| Formula | Space group | Functional | Sommerfeld constant γ [mJ/(mol K²)] |
|---|---|---|---|
| Rb3Ag | P21/m | PBEsol with the coupling to phonons | 6.04 |